Co at the Σ5 symmetric tilt grain boundary on the (310) plane with [001] tilt axis in fcc Cu, replacing copper 3.3 Å from the grain-boundary plane, one solute atom for every 0.81 nm² by DFT (r2SCAN) (remark: this method missed its lab check) → segregation energy ΔE_seg from a bulk Cu substitutional site (negative if bound) -0.01 eV